amorphous form of InGaZnO4, Zn atom (neighbours O at 1.97, 2.02, 2.03 and 2.21 Å; H at 1.75 Å; nearest metal Zn at 2.85 Å; 1.75 Å from the defect) at interstitial H (charge -1; as H on metal; nearest metals Zn at 1.8 Å, In at 1.8 Å, In at 2.6 Å, In at 3.2 Å and Ga at 3.3 Å) / r²SCAN (remark: not checked against measurements; a learned potential made the glass; usually not the lowest form at this charge; includes a lasting rearrangement of the glass; without the cell's charged background, about 0.2 eV higher per unit of positive charge; with the core hole its sign may differ) / initial-state ΔBE(Zn 1s) vs. the Zn mean in the defect-free film: 0.20 eV / initial-state ΔBE(Zn 1s) vs. the same atom without the defect: 0.18 eV
non-crystalline In-Zn oxide of metal composition In:Zn = 1:3, Zn atom (bonded to 4 O; 3.65 Å from the defect) at an O vacancy (charge +2; the missing O was bonded to 3 In and 1 Zn; nearest metals Zn at 1.7 Å, In at 2.6 Å, In at 2.7 Å, In at 2.8 Å and Zn at 3.2 Å) / r²SCAN (remark: not checked against measurements; a learned potential made the glass; includes a lasting rearrangement of the glass; without the cell's charged background, about 0.2 eV higher per unit of positive charge; with the core hole its sign may differ) / initial-state ΔBE(Zn 1s) vs. the Zn mean in the defect-free film: -0.53 eV / initial-state ΔBE(Zn 1s) vs. the same atom without the defect: -0.03 eV
non-crystalline In-Zn oxide of metal composition In:Zn = 1:1, Zn atom (neighbours O at 1.98, 1.98, 2.00 and 2.04 Å; nearest metal Zn at 2.85 Å), defect-free, quenched sample 3 / r²SCAN (remark: not checked against measurements; a learned potential made the glass) / initial-state ΔBE(Zn 1s) vs. the Zn mean in the defect-free film: 0.03 eV
non-crystalline Ga-Zn oxide of metal composition Ga:Zn = 1:2, Zn atom (bonded to 4 O; 3.27 Å from the defect) at an O vacancy holding one H (charge +1; as H on metal; the missing O was bonded to 4 Zn; nearest metals Zn at 1.8 Å, Zn at 2.0 Å, Zn at 2.5 Å, Zn at 3.0 Å and Ga at 3.0 Å) / r²SCAN (remark: not checked against measurements; a learned potential made the glass; without the cell's charged background, about 0.2 eV higher per unit of positive charge; with the core hole its sign may differ) / initial-state ΔBE(Zn 1s) vs. the Zn mean in the defect-free film: 0.02 eV / initial-state ΔBE(Zn 1s) vs. the same atom without the defect: -0.15 eV
amorphous In-Ga-Zn oxide (In:Ga:Zn = 1:3:6), Zn atom (bonded to 4 O and 1 H; to 4 O without the defect; 1.92 Å from the defect) at interstitial H (charge -1; as H on metal; nearest metals Ga at 1.6 Å, Zn at 1.9 Å, Ga at 2.5 Å, Zn at 3.2 Å and Zn at 3.5 Å) / r²SCAN (remark: not checked against measurements; a learned potential made the glass; usually not the lowest form at this charge; without the cell's charged background, about 0.2 eV higher per unit of positive charge; with the core hole its sign may differ) / initial-state ΔBE(Zn 1s) vs. the Zn mean in the defect-free film: -0.16 eV / initial-state ΔBE(Zn 1s) vs. the same atom without the defect: -0.30 eV
a-InGaZnO (In:Ga:Zn = 1:1:4), Zn atom (bonded to 4 O; 3.88 Å from the defect) at interstitial H (charge -1; as H on metal; nearest metals Zn at 1.7 Å, Zn at 1.7 Å, In at 2.8 Å, Ga at 3.0 Å and Zn at 3.4 Å) / r²SCAN (remark: not checked against measurements; a learned potential made the glass; usually not the lowest form at this charge; without the cell's charged background, about 0.2 eV higher per unit of positive charge; with the core hole its sign may differ) / initial-state ΔBE(Zn 1s) vs. the Zn mean in the defect-free film: -0.12 eV / initial-state ΔBE(Zn 1s) vs. the same atom without the defect: -0.03 eV
amorphous In-Ga-Zn oxide (In:Ga:Zn = 4:1:1), Zn atom (bonded to 5 O; 3.69 Å from the defect) at interstitial H (charge -1; as H on metal; nearest metals Zn at 1.8 Å, In at 1.8 Å, In at 2.8 Å, Ga at 2.9 Å and In at 3.0 Å) / r²SCAN (remark: not checked against measurements; a learned potential made the glass; usually not the lowest form at this charge; without the cell's charged background, about 0.2 eV higher per unit of positive charge; with the core hole its sign may differ) / initial-state ΔBE(Zn 1s) vs. the Zn mean in the defect-free film: -0.06 eV / initial-state ΔBE(Zn 1s) vs. the same atom without the defect: -0.10 eV
a-InGaZnO (In:Ga:Zn = 2:1:1), Zn atom (bonded to 3 O and 1 H; to 4 O without the defect; 2.20 Å from the defect) at an O vacancy holding two H (charge 0; as two H on metals; the missing O was bonded to 2 In and 2 Zn; nearest metals Zn at 2.0 Å, In at 2.1 Å, In at 2.2 Å, Zn at 2.5 Å and Zn at 3.4 Å) / r²SCAN (remark: not checked against measurements; a learned potential made the glass; with the core hole its sign may differ) / initial-state ΔBE(Zn 1s) vs. the Zn mean in the defect-free film: 1.09 eV / initial-state ΔBE(Zn 1s) vs. the same atom without the defect: 0.90 eV